rhombohedral ScSnSbTe4 (R3m, #160) by r²SCAN -> direction-averaged hole mass mh (harmonic mean) 0.507 m₀
orthorhombic RaMg2TeS2 (Immm, #71) by LDA -> direction-averaged hole mass mh (harmonic mean) 0.413 m₀
hexagonal LiSr2CuSb2 (P-6m2, #187) by GGA-PBEsol (remark: doubtful: the gap is so narrow that the bands may be inverted) -> direction-averaged hole mass mh (harmonic mean) 0.117 m₀
orthorhombic Ga2Al3Sb3As2 (Imm2, #44) by GGA-PBEsol -> direction-averaged hole mass mh (harmonic mean) 0.257 m₀, G_VRH 33.66 GPa, Young's modulus (Voigt–Reuss–Hill average) 84.91 GPa, polycrystalline Poisson's ratio ν (Hill average) 0.261, Vickers hardness (empirical model) 5.082 GPa
tetragonal HfPtO4 (I41md, #109) by LDA -> direction-averaged hole mass mh (harmonic mean) 1.525 m₀
tetragonal LiLa2AuO2Se2 (P-4m2, #115) by TM -> direction-averaged hole mass mh (harmonic mean) 0.513 m₀
MgInAlS4 (I-4) by GGA-PBEsol (remark: doubtful) -> direction-averaged hole mass mh (harmonic mean) 1.520 m₀
orthorhombic RbTlInNbTe4 (I222, #23) by TASK (remark: doubtful) -> direction-averaged hole mass mh (harmonic mean) 0.548 m₀
orthorhombic ScTaN2O (Pmc21, #26) by r²SCAN -> direction-averaged hole mass mh (harmonic mean) 0.690 m₀
orthorhombic ZnGe3O4 (Pmm2, #25) by r²SCAN -> direction-averaged hole mass mh (harmonic mean) 0.661 m₀
GaAlN2 (P3m1), at 9 GPa by GLLB-SC -> direction-averaged hole mass mh (harmonic mean) 0.837 m₀
monoclinic MgBe2Se3 (Cc, #9) by r²SCAN -> direction-averaged hole mass mh (harmonic mean) 0.488 m₀
orthorhombic AuGaTeSe (I212121, #24) by mBJ (remark: doubtful: the gap is so narrow that the bands may be inverted) -> direction-averaged hole mass mh (harmonic mean) 0.109 m₀
orthorhombic CsAlSeS (Ama2, #40) by r2SCAN+D4 (remark: doubtful) -> direction-averaged hole mass mh (harmonic mean) 2.951 m₀
tetragonal LiFeCl4 (I-4, #82) by r²SCAN -> direction-averaged hole mass mh (harmonic mean) 1.832 m₀, max. atomic spin moment ms 3.897 μ_B
monoclinic Sr2YAgS4 (P2/m, #10) by r2SCAN+SOC -> direction-averaged hole mass mh (harmonic mean) 0.628 m₀
tetragonal Ga2GeS (I-42d, #122) by BEEF-vdW (remark: doubtful: the gap is so narrow that the bands may be inverted) -> direction-averaged hole mass mh (harmonic mean) 0.068 m₀
Al5P3Sb2 (Imm2) by GGA-PBEsol (remark: doubtful: the gap is so narrow that the bands may be inverted) -> direction-averaged hole mass mh (harmonic mean) 0.306 m₀
As2OSe2 (P21) by r2SCAN+D3(BJ) -> direction-averaged hole mass mh (harmonic mean) 0.253 m₀, frequency of the highest optical mode at Γ in the computed cell 749.1 1/cm
Zr3Pd4Bi4 (I-42m) by HISS (remark: doubtful) -> direction-averaged hole mass mh (harmonic mean) 0.339 m₀
rhombohedral LiLuC2O6 (R-3, #148) by rMS-RPBEl (remark: doubtful) -> direction-averaged hole mass mh (harmonic mean) 2.348 m₀
Rb2BaSrSb2 (P-4m2) by r²SCAN -> direction-averaged hole mass mh (harmonic mean) 1.164 m₀
cubic CsVCl6 (F-43m, #216) by EV93 (remark: doubtful) -> direction-averaged hole mass mh (harmonic mean) 3.218 m₀
Ga2AlPSb2 (Imm2) by PBEsol+D3(BJ) (remark: doubtful: the gap is so narrow that the bands may be inverted) -> direction-averaged hole mass mh (harmonic mean) 0.077 m₀
tetragonal MgLiAgTiSe4 (I-4, #82) by SOGGA -> direction-averaged hole mass mh (harmonic mean) 1.100 m₀, G_VRH 8.66 GPa, Young's modulus (Voigt–Reuss–Hill average) 24.33 GPa, c11 53.94 GPa, c12 38.08 GPa, c13 38.47 GPa
monoclinic CsRbK2Au2Bi2 (Pm, #6) by r2SCAN+D3(BJ)-ATM (remark: doubtful) -> direction-averaged hole mass mh (harmonic mean) 1.649 m₀
rhombohedral Al2PAs (R-3m, #166) by TASK -> direction-averaged hole mass mh (harmonic mean) 0.194 m₀
orthorhombic CdHg3S3Te (Pmn21, #31) by HISS -> direction-averaged hole mass mh (harmonic mean) 0.248 m₀, energy relative to the composition-weighted average of Hg4S3Te and Cd4S3Te in their Pmn21 forms 0.502 meV/atom
cubic KNaTa2O6 (Fm-3m, #225) by r²SCAN (remark: doubtful) -> direction-averaged hole mass mh (harmonic mean) 1.528 m₀
tetragonal LiAgGa2Te4 (I-42m, #121) by GGA-PBEsol -> direction-averaged hole mass mh (harmonic mean) 0.183 m₀, G_VRH 14.87 GPa, Young's modulus (Voigt–Reuss–Hill average) 39.55 GPa, c11 51.63 GPa, c12 34.81 GPa
In2Al2PSb3 (P-4m2) by GGA-PBEsol -> direction-averaged hole mass mh (harmonic mean) 0.102 m₀, G_VRH 26.98 GPa, Young's modulus (Voigt–Reuss–Hill average) 69.25 GPa, c11 95.16 GPa, c12 23.75 GPa
orthorhombic LuTaN2O (Ima2, #46) by WC -> direction-averaged hole mass mh (harmonic mean) 1.422 m₀